Simulation summary

According to r²SCAN+rVV10, the etch step (*O)3Si(OH) + H2O(g) → (*O)2Si(OH)2 + *OH (H2O breaking the Si-O back bond, with a neighbouring group of the surface as the proton's relay) on amorphous SiO$_{2}$ surface bearing 4.1 OH per square nanometer (reaction site: Si, initial bonds to O: 1.59, 1.62, 1.64 and 1.65 Å, bond broken: 1.65 Å, cell area: 1.45 nm²) (remark: not checked against measurements; one patch of a glass that a learned potential made; one site of one small amorphous model; the surface is metastable, as it has a lower form) has an energy of adsorption before reaction (negative = favourable) of -0.71 eV, a product energy relative to the separated reactants of -0.80 eV and a reaction energy E$_{rxn}$ of product formation at the best site located, referenced to infinitely separated reactants of -1.29 eV.
At the r2SCAN meta-GGA level, a Zn atom (bonded to 4 O; 3.46 Å from the defect) at an O vacancy holding one H (charge +1; as H on metal; the missing O was bonded to 2 Ga and 1 Zn; nearest metals Ga at 1.9 Å, Ga at 2.0 Å, Ga at 3.2 Å, Ga at 3.3 Å and Zn at 3.5 Å) in amorphous Ga-Zn-O with Ga:Zn = 5:1 (remark: such values missed their lab check; a learned potential made the glass) shows an electric quadrupole interaction constant C_Q(⁶⁷Zn) of 40.0 MHz and an EFG asymmetry parameter η of 0.51.
At the TASK on r²SCAN+rVV10 geometries level, a (001)-oriented SrNbO$_{3}$/P4mm-KNbO$_{3}$/SrNbO$_{3}$ heterostructure with SrO-terminated electrodes under short-circuit boundary conditions (film: 17 cation layers, termination: NbO$_{2}$, electrodes: SrNbO$_{3}$ (cubic perovskite) strained to the film, model: abrupt single-domain) (remark: the same calculation in HSE06 missed its lab check; sensitive to the k-mesh; carriers spilled into the film in r2SCAN+rVV10, so barriers and fields reflect a pinned band edge, not the interface; rough, as the potential in the film isn't linear) shows an electron barrier height for polarization directed away from the interface of -0.46 eV, a conduction-band offset from the electrode Fermi level (P toward the interface) of -0.35 eV, a Schottky barrier for holes Φ$_{Bp}$ (P away from the contact) of 2.88 eV and a hole barrier height for polarization directed toward the interface of 2.77 eV.
At the DFT (PBEsol) level, diffusion of the N vacancy along the (10-13) twin boundary in WC-type TaN (remark: not checked against measurements) shows a segregation energy relative to the same defect in bulk TaN (negative = favourable) of -2.48 eV.